Computed values

| formula | space group | functional | result |
|---|---|---|---|
| Li6CoBr8 | Fm-3m | r²SCAN+U | Co–Br nearest-neighbor distance 2.62 Å; Li–Br nearest-neighbor distance 2.73 Å |
| Ge2IrLaRh | No. 119 | DFT (r2SCAN) | Ir–Ge nearest-neighbor distance 2.47 Å; Rh–Ge nearest-neighbor distance 2.47 Å; La–Ge nearest-neighbor distance 3.26 Å |
| LiYAuGa | F-43m | r²SCAN shifted to the HSE06 gap | long-wavelength index of refraction 4.56; high-frequency relative permittivity 20.8; optical constant n at 589 nm 4.64; photon energy at which the direct absorption coefficient reaches 1 μm⁻¹ 1.41 eV; calculated absorption edge offset above E_g 0.99 eV; photon energy at which the direct absorption coefficient reaches 10 μm⁻¹ 1.44 eV |
| Bi3STe2 | No. 164 | r²SCAN+rVV10 | bulk/shear modulus ratio 1.80; longitudinal acoustic velocity 2.73 km s⁻¹; transverse sound velocity 1.54 km s⁻¹; Debye velocity 1.72 km s⁻¹; Debye temperature T_D 160 K; minimum lattice contribution to the thermal conductivity 0.32 W/mK |
| AgMg4Ni | No. 123 | DFT (r2SCAN) | optical dielectric constant (real part, 633 nm) -8.8; ε″(633 nm) 27 |
| Mg14O16VZn | No. 47 | r²SCAN+U | ⟨V_Bader⟩(Mg) 4.5 Å^3; ⟨V_Bader⟩(Zn) 8.4 Å^3; ⟨V_Bader⟩(V) 9.3 Å^3; ⟨V_Bader⟩(O) 13.8 Å^3 |
| FePt5Sb | No. 123 | r²SCAN+SOC | magnetocrystalline anisotropy constant -2.05 MJ/m³; magneto-crystalline anisotropy energy E_MCA -1.5 meV per magnetic atom |
| B5Na3O10Sr | No. 2 | r²SCAN shifted to the HSE06 gap | long-wavelength index of refraction 1.55; high-frequency relative permittivity 2.40; optical constant n at 589 nm 1.56; birefringence Δn at long wavelengths 0.043; optical birefringence at 589 nm 0.045; Abbe value 72 |
| Co4Hf5 | No. 12 | DFT (r2SCAN) | Hf 5d electron count per atom (filled states) 3.1; hafnium 5d band centre (filled states only, Fermi level at zero) -2.30 eV; Co 3d electron count per atom (filled states) 7.9; cobalt 3d band centre (filled states only, Fermi level at zero) -1.99 eV |
| CaRh4Sb2 | No. 136 | DFT (r2SCAN) | principal EFG component V_zz at the Ca site -1.51 ×10²¹ V/m²; (V_xx − V_yy)/V_zz at the Ca site 0.63; magnitude of C_Q(Ca) 1.49 MHz; maximum calcium nuclear quadrupole resonance (NQR) frequency 0.306 MHz; principal EFG component V_zz at the Rh site -3.24 ×10²¹ V/m²; (V_xx − V_yy)/V_zz at the Rh site 0.94 |
| F6KNa2Tl3 | No. 12 | DFT (r2SCAN) | calculated E_g^dir 3.28 eV; calculated E_g^SOC 2.98 eV |
| CoFe3W2 | No. 194 | DFT (r2SCAN) | D(E_F) 0.76 per eV per atom |